First-principles data

| Formula | Space group | Case | Method | Remark | Result |
|---|---|---|---|---|---|
| ScAl7N8 | Cm | Ag on Al's site, an ordered alloy, on the 2a site with 4 N neighbours at a mean 1.91 Å | DFT-HSE06 | - | shortest Ag–N bond length, q = 0 2.13 angstrom; silver displacement from the lattice site in the 0 charge state 0.13 angstrom; shortest Ag–N bond length, q = -1 2.14 angstrom; silver displacement from the lattice site in the -1 charge state 0.10 angstrom; shortest Ag–N bond length, q = -2 2.24 angstrom; silver displacement from the lattice site in the -2 charge state 0.15 angstrom |
| Al3YN4 | Cm | Ag_{i} defect, alloy with an ordered atomic arrangement | DFT-r2SCAN | this charge state isn't settled | shortest Ag–N bond length, q = +1 2.07 angstrom; shortest Ag–Al bond length, q = -1 2.34 angstrom |